Q: What does PBEsol give for an Pd monomer at a B step, the kind with triangular microfacets, on Pd(111) (remark: the same calculation in r2SCAN+rVV10 missed its lab check on barriers; the program warned about an electronic state)?
A: The hop barrier on the terrace at the top of the step is 0.123 eV, the hop barrier for an adatom attached at the step's foot, moving along the step is 0.509 eV, the hopping barrier for interlayer transport down the step, measured from the upper-edge site is 0.696 eV, the ES barrier for descent by hopping, E_saddle(step) − E_saddle(terrace) is 0.586 eV, the interlayer diffusion barrier by the exchange (push-out) mechanism, from the upper step edge is 0.320 eV and the additional step-edge barrier for exchange descent, taken as descent saddle energy minus terrace saddle energy is 0.211 eV.

Q: What does PBEsol give for a single Zr adatom at an A step (with a square microfacet) of Ru(0001) (remark: the same calculation in r2SCAN+rVV10 missed its lab check on barriers)?
A: The hop barrier on the terrace at the top of the step is 0.321 eV, the hop barrier for an adatom attached at the step's foot, moving along the step is 0.569 eV, the hopping barrier for interlayer transport down the step, measured from the upper-edge site is 0.701 eV, the ES barrier for descent by hopping, E_saddle(step) − E_saddle(terrace) is 0.848 eV, the interlayer diffusion barrier by the exchange (push-out) mechanism, from the upper step edge is 0.431 eV and the additional step-edge barrier for exchange descent, taken as descent saddle energy minus terrace saddle energy is 0.578 eV.

Q: What does r2SCAN+rVV10 give for a single Sn adatom at a square-microfacet (A-type) step on the Pt(111) surface (remark: this method missed its lab check on barriers; the slab's magnetism may be an artefact)?
A: The hop barrier on the terrace at the top of the step is 0.201 eV, the hop barrier for an adatom attached at the step's foot, moving along the step is 0.471 eV, the hopping barrier for interlayer transport down the step, measured from the upper-edge site is 0.366 eV, the ES barrier for descent by hopping, E_saddle(step) − E_saddle(terrace) is 0.233 eV, the interlayer diffusion barrier by the exchange (push-out) mechanism, from the upper step edge is 0.582 eV and the additional step-edge barrier for exchange descent, taken as descent saddle energy minus terrace saddle energy is 0.449 eV.

Q: What does r2SCAN+rVV10 give for a single Hf adatom at a square-microfacet (A-type) step on the Re(0001) surface (remark: this method missed its lab check on barriers)?
A: The hop barrier on the terrace at the top of the step is 0.131 eV, the hop barrier for an adatom attached at the step's foot, moving along the step is 0.203 eV, the hopping barrier for interlayer transport down the step, measured from the upper-edge site is 0.898 eV, the ES barrier for descent by hopping, E_saddle(step) − E_saddle(terrace) is 0.915 eV, the interlayer diffusion barrier by the exchange (push-out) mechanism, from the upper step edge is 0.794 eV and the additional step-edge barrier for exchange descent, taken as descent saddle energy minus terrace saddle energy is 0.810 eV.

Task: estimate the RPBE result for a single Al adatom at a square-microfacet (A-type) step on the Mg(0001) surface (remark: the same calculation in r2SCAN+rVV10 missed its lab check on barriers; the adatom is metastable, as it's lower once it enters or rearranges the surface).
Answer: hop barrier on the terrace at the top of the step 0.070 eV, hop barrier for an adatom attached at the step's foot, moving along the step 0.462 eV, hopping barrier for interlayer transport down the step, measured from the upper-edge site 0.324 eV, ES barrier for descent by hopping, E_saddle(step) − E_saddle(terrace) 0.254 eV, interlayer diffusion barrier by the exchange (push-out) mechanism, from the upper step edge 0.091 eV and additional step-edge barrier for exchange descent, taken as descent saddle energy minus terrace saddle energy 0.022 eV

Task: estimate the RPBE result for a single Pt adatom at a square-microfacet (A-type) step on the Ir(111) surface (remark: the same calculation in r2SCAN+rVV10 missed its lab check on barriers).
Answer: hop barrier on the terrace at the top of the step 0.260 eV, hop barrier for an adatom attached at the step's foot, moving along the step 0.784 eV, hopping barrier for interlayer transport down the step, measured from the upper-edge site 0.287 eV, ES barrier for descent by hopping, E_saddle(step) − E_saddle(terrace) -0.233 eV, interlayer diffusion barrier by the exchange (push-out) mechanism, from the upper step edge 0.788 eV and additional step-edge barrier for exchange descent, taken as descent saddle energy minus terrace saddle energy 0.268 eV

Task: estimate the RPBE result for a single Ag adatom at a close-packed step of Au(100) (remark: the same calculation in r2SCAN+rVV10 missed its lab check on barriers).
Answer: hop barrier on the terrace at the top of the step 0.417 eV, hop barrier for an adatom attached at the step's foot, moving along the step 0.265 eV, hopping barrier for interlayer transport down the step, measured from the upper-edge site 0.507 eV, ES barrier for descent by hopping, E_saddle(step) − E_saddle(terrace) 0.082 eV, interlayer diffusion barrier by the exchange (push-out) mechanism, from the upper step edge 0.447 eV and additional step-edge barrier for exchange descent, taken as descent saddle energy minus terrace saddle energy 0.022 eV

Task: estimate the PBEsol result for a single Bi adatom at a close-packed step of Ta(110) (remark: the same calculation in r2SCAN+rVV10 missed its lab check on barriers).
Answer: hop barrier on the terrace at the top of the step 0.311 eV, hop barrier for an adatom attached at the step's foot, moving along the step 0.500 eV, hopping barrier for interlayer transport down the step, measured from the upper-edge site 0.889 eV, ES barrier for descent by hopping, E_saddle(step) − E_saddle(terrace) 0.651 eV, interlayer diffusion barrier by the exchange (push-out) mechanism, from the upper step edge 0.973 eV and additional step-edge barrier for exchange descent, taken as descent saddle energy minus terrace saddle energy 0.734 eV

Q: What does RPBE give for a single Nb adatom at a close-packed step of Rh(100) (remark: the same calculation in r2SCAN+rVV10 missed its lab check on barriers)?
A: The hop barrier on the terrace at the top of the step is 1.062 eV, the hop barrier for an adatom attached at the step's foot, moving along the step is 0.785 eV, the hopping barrier for interlayer transport down the step, measured from the upper-edge site is 1.654 eV, the ES barrier for descent by hopping, E_saddle(step) − E_saddle(terrace) is 0.886 eV, the interlayer diffusion barrier by the exchange (push-out) mechanism, from the upper step edge is 0.608 eV and the additional step-edge barrier for exchange descent, taken as descent saddle energy minus terrace saddle energy is -0.160 eV.

Q: What does PBEsol give for a single Pd adatom at an A step (with a square microfacet) of Al(111) (remark: the same calculation in r2SCAN+rVV10 missed its lab check on barriers; the adatom is metastable, as it's lower once it enters or rearranges the surface)?
A: The hop barrier on the terrace at the top of the step is 0.065 eV, the hop barrier for an adatom attached at the step's foot, moving along the step is 0.620 eV, the hopping barrier for interlayer transport down the step, measured from the upper-edge site is 0.868 eV, the ES barrier for descent by hopping, E_saddle(step) − E_saddle(terrace) is 0.637 eV, the interlayer diffusion barrier by the exchange (push-out) mechanism, from the upper step edge is 0.022 eV and the additional step-edge barrier for exchange descent, taken as descent saddle energy minus terrace saddle energy is -0.209 eV.

Q: What does PBEsol give for a single Bi adatom at a square-microfacet (A-type) step on the Ti(0001) surface (remark: the same calculation in r2SCAN+rVV10 missed its lab check on barriers)?
A: The hop barrier on the terrace at the top of the step is 0.028 eV, the hop barrier for an adatom attached at the step's foot, moving along the step is 0.202 eV, the hopping barrier for interlayer transport down the step, measured from the upper-edge site is 0.952 eV, the ES barrier for descent by hopping, E_saddle(step) − E_saddle(terrace) is 0.964 eV, the interlayer diffusion barrier by the exchange (push-out) mechanism, from the upper step edge is 0.080 eV and the additional step-edge barrier for exchange descent, taken as descent saddle energy minus terrace saddle energy is 0.092 eV.